Calculated properties

crystal, symmetry, case, functional, remark, result, experimental value
HfRh2Co, P4/mmm, "Co_Hf^{0} center, 32-atom simulation cell, with respect to the elemental phases", r²SCAN+rVV10, doubtful: it includes the strain energy of another functional's geometry, ΔE_f 3.2 eV, -
Sc2CrC2(001) surface, C2/m, film thickness 22.0 Å, DFT-HSE06, -, electron work function 3.2 eV, -
Hf7ZrN8, P-1, "O_N center (site 3 of 4), 1-in-16 replacement", DFT-r2SCAN, -, lattice parameter a 3.206 Å; b-axis length 7.170 Å; lattice parameter c 8.491 Å; average of the 6 shortest interatomic distances from the doping site 2.355 Å; atomic volume change ΔΩ/Ω_0 0.151 %, -
NiCu2Al2, R3m, "neutral Al-on-Cu antisite (next to 3 Al, 6 Cu and 3 Ni), 35-atom cell, from the pure elements", DFT (LDA), doubtful: it includes the strain energy of another functional's geometry, ΔE_f -1.0 eV, -
Ga7PAs2Sb4, Imm2, "V_Sb^{0} center (site 4 of 4), 28 atoms/cell", DFT-PBEsol, -, calculated E_gap (HOMO-LUMO) 0.000 eV, -
Ba3InSb2O9, P-3m1, "Cs_Ba center (site 1 of 2), Cs doping level: 11.1%", DFT-PBEsol, -, DOS within ~0.4 eV of E_F 0.043 states/eV per atom, -
YFe4Si2(100) surface, P4_2/mnm, film thickness 3.5 Å, DFT-PBEsol, -, surface formation energy 2.5 J/m², -
Pd2CuSn, P4/mmm, "In substituting for Sn, 1 in 8", SOGGA, -, DOS within ~0.4 eV of E_F 0.448 states/eV per atom, -
V2Sn3S10, C2/m, "two-dimensional (2D) nanosheet, 2-layer", DFT (LDA), -, DOS within ~0.2 eV of E_F 0.435 states/eV per atom; spin polarization near E_F 35.42 %; largest single-site spin moment (m_max) 0.825 Bohr magnetons, -
Sr2Pt4Ga3As, C222, "V_Ga^{0} center (5-fold site), 30 atoms/cell", DFT-HSE06, -, DOS within ~0.4 eV of E_F 0.271 states/eV per atom, -
BaSr3Hf2Se8, Pm, -, MACE-MPA-0+D3(BJ) (machine-learned potential), doubtful: the cell and its end members may not have kept one structure, mixing energy relative to Ba2HfSe4 and Sr2HfSe4 in the P21/m structure 10.57 meV per atom, -
RhPdGa, I4mm, "Pd_Ga^{0} center, 27-atom simulation cell, with respect to the elemental phases", DFT-r2SCAN, -, ΔE_f 1.8 eV, -
HfPtNi4, F-43m, -, DFT (LDA), -, DOS within ~0.4 eV of E_F 1.176 states/eV per atom, -
Nb2WSi2(101) surface, P4/mbm, film thickness 9.3 Å, BEEF-vdW, doubtful: it includes the strain energy of another functional's geometry, surface formation energy 2.6 J/m², -
InAl2BAs4(11-20) surface, R3m, film thickness 9.8 Å, DFT (LDA), doubtful: it includes the strain energy of another functional's geometry, surface formation energy 0.6 J/m², -
MgPtPd2, P4/mmm, "Li_Pd center, 1-in-16 replacement", DFT-r2SCAN, -, DOS within ~0.4 eV of E_F 0.700 states/eV per atom, -
Sn3PtS7Se, Cm, "Sb substituting for Sn (next to 6 S), 1 in 6", DFT-HSE06, doubtful, calculated widest gap in the density of states around E_F 0.573 eV; net spin magnetisation per cell 0.500 Bohr magnetons; largest single-site spin moment (m_max) 0.089 Bohr magnetons, -
β-Y2Si2O7, C2/m, "Br substituting for O (site 1 of 3), 1 in 21", r²SCANh, -, calculated widest gap in the density of states around E_F 4.454 eV; calculated E_gap (HOMO-LUMO) 0.959 eV; net spin magnetisation per cell 1 Bohr magnetons; largest single-site spin moment (m_max) 0.139 Bohr magnetons, -
Cd2GeAs4, Pnma, "Hg_Cd center, 1-in-8 replacement", DFT-HSE06, -, calculated widest gap in the density of states around E_F 0.574 eV; calculated E_gap (HOMO-LUMO) 0.574 eV, -
Mn3Co2, C2/m, -, SG4, -, DOS within ~0.2 eV of E_F 1.455 states/eV per atom, -
Sr2GeTe4, Ama2, "P_Te center (site 3 of 3), 1-in-16 replacement", DFT-PBEsol, -, ΔE_sub 1.7 eV, -
Ti2ZnAl3, -, "thin (100)-oriented layer, thickness: approx. 8 Å, indexing: ordered cell, substitution: Sn for outermost Al", WC, -, calculated band gap E_g 0.0 eV, -
WPt2Cu, Cmmm, -, r²SCAN+SOC, -, DOS within ~0.4 eV of E_F 0.468 states/eV per atom, -
SrCa2LaIr, P4/mmm, -, PET-OMat-S (machine-learned potential), -, stiffness matrix element C44 15.87 GPa; Hill-averaged Poisson ratio 0.265, -
ZrPtS3Se, P3m1, "Cl substituting for S (site 3 of 3), 1 in 12", HSE06+D3(BJ), doubtful: it includes the strain energy of another functional's geometry, ΔE_sub 0.1 eV, -
Sc2BiO2(101) surface, I4/mmm, film thickness 7.0 Å, DFT-PBEsol, -, surface formation energy 1.0 J/m², -
CdZn4Te5, Cm, "(010) surface, 8.7 Å film", DFT-r2SCAN, -, ionisation energy 5.5 eV, -
Sb4SeTe5, P2/m, -, r²SCAN+D3(BJ), -, median photon energy of the optical transitions 1.792 eV, -
NaBe4P3, C2/m, -, MACE-MPA-0 (machine-learned potential), -, V/N 14 Å³ per atom, -
InGeGaTe3, P3m1, -, MACE-MPA-0 (machine-learned potential), -, stiffness matrix element C44 24.46 GPa; Hill-averaged Poisson ratio 0.293; v_L (polycrystal) 3.317 km s⁻¹; transverse sound velocity v_t of the polycrystalline aggregate 1.794 km s⁻¹; Θ_D (elastic) 196.1 K, -
LiFeAs2O7, C2, "Bi_As center, 1-in-6 replacement", mBEEF, -, net spin magnetisation per cell 13 Bohr magnetons; largest single-site spin moment (m_max) 4.124 Bohr magnetons, -
LaIrGe, P2_13, -, HSEsol+SOC, -, calculated band gap E_g 0.0 eV, "LaIrGe (tI12 (LaPtSi), I41md): band gap 0 eV (a metal, no gap)"